{"compound": "SnZrS2Se2", "space_group": "P-3m1", "method": "optB88-vdW", "remark": "doubtful: it includes the strain energy of another functional's geometry", "energy of formation [eV/atom]": -1.01}
{"compound": "Cd2V2O7", "space_group": "#227", "method": "DFT (PBEsol)", "energy of formation [eV/atom]": -1.93}
{"compound": "Cu3PS4", "space_group": "#31", "method": "r2SCAN meta-GGA", "energy of formation [eV/atom]": -0.39}
{"compound": "KMoSO", "space_group": "#160", "method": "DFT (PBEsol)", "energy of formation [eV/atom]": -1.09}
{"compound": "PbHgI4", "space_group": "#156", "method": "PET-OMat-S+D3(BJ) (machine-learned potential)", "energy of formation [eV/atom]": -0.73}
{"compound": "Li2GeMoO6", "space_group": "#148", "method": "DFT-LDA", "remark": "doubtful: it includes the strain energy of another functional's geometry", "energy of formation [eV/atom]": -2.24}
{"compound": "InGa4AlP6", "space_group": "Cm", "method": "DFT (PBE)", "remark": "doubtful: it includes the strain energy of another functional's geometry", "energy of formation [eV/atom]": -0.39}
{"compound": "SrHf7", "space_group": "#25", "method": "DFT (PBE)", "energy of formation [eV/atom]": 0.28}